r²SCAN run on interstitial H near the interface of amorphous Al2O3 on amorphous InGa3Zn2O8, 1.4 Å into the amorphous InGa3Zn2O8 from interface 2, bonded to 1 O at charge +1, bonded to 2 Ga at charge -1 (remark: one site in one model; shallow levels aren't counted) finished: q for E_VBM ≤ E_F ≤ E_CBM in a-InGa₃Zn₂O₈ = 1 e
HSE run on V_O with 2 added F near the a-HfO₂/a-InGa₃Zn₂O₈ interface, 6.3 angstroms inside the InGa₃Zn₂O₈ (amorphous) from interface 1 (remark: one site in one model; shallow levels aren't counted) finished: q for E_VBM ≤ E_F ≤ E_CBM in a-InGa₃Zn₂O₈ = 0.00 e